First-principles data

We ran r²SCAN on neutral antisite Nb on the Pd sublattice (NbPd) (site 2 of 5) in NbPd14Au in P4/mmm, #123 (32-atom supercell) and found that its average outward displacement of the defect's nearest neighbors is -0.052 Å and its displacement d_max of the most displaced host atom is 0.061 Å.
When a neutral missing Ti atom (VTi) (next to 3 Cu, 6 Ga and 4 Ti) in Ti3CuGa3 in C2/m, #12 (42-atom supercell) is calculated with r²SCAN, the average outward displacement of the defect's nearest neighbors is -0.010 Å and the displacement d_max of the most displaced host atom is 0.280 Å.
When a neutral missing Rh atom (VRh) in Ti3Rh2NiGaAl2 in Amm2, #38 (27-atom supercell) is calculated with r²SCAN, the average outward displacement of the defect's nearest neighbors is -0.007 Å and the displacement d_max of the most displaced host atom is 0.176 Å.
When neutral antisite Te on the Se sublattice (TeSe) (site 1 of 3) in W2Se3Te in P-6m2, #187 (36-atom supercell) is calculated with r2SCAN+rVV10, the average outward displacement of the defect's nearest neighbors is 0.075 Å and the displacement d_max of the most displaced host atom is 0.089 Å.
We ran r²SCAN on a neutral missing Al atom (VAl) in B3 AlAs (54-atom supercell) and found that its average outward displacement of the defect's nearest neighbors is -0.041 Å and its displacement d_max of the most displaced host atom is 0.041 Å.
When a neutral missing Zn atom (VZn) in Ca3Pt7Zn2 in C2/m, #12 (36-atom supercell) is calculated with r²SCAN, the average outward displacement of the defect's nearest neighbors is -0.029 Å and the displacement d_max of the most displaced host atom is 0.276 Å.
When neutral antisite Sb on the Se sublattice (SbSe) in CrSbSe in P2_13, #198 (24-atom supercell) is calculated with r²SCAN, the average outward displacement of the defect's nearest neighbors is 0.085 Å and the displacement d_max of the most displaced host atom is 0.087 Å.
We ran r²SCAN on a neutral missing Bi atom (VBi) in Ba5Sn2Bi in I4/mcm, #140 (32-atom supercell) and found that its average outward displacement of the defect's nearest neighbors is 0.099 Å and its displacement d_max of the most displaced host atom is 0.309 Å.